Calculated properties

Compound  Space group  Theory  Density of states within about 0.4 eV of the Fermi level [states/eV per atom]  Energy of mixing from TiH2 and HfH2 in the I4/mmm structure [meV/atom]
ordered Hf₀.₂₅Ti₀.₇₅H₂  No. 139  DFT-LDA  0.417  6.737